Simulation summary

dilithium manganese silicate (Li2MnSiO4) (P1, triclinic) by r2SCAN+U → mass per unit volume 3.15 g cm⁻³, signed distance to the hull of all other phases (positive above) 19 meV per atom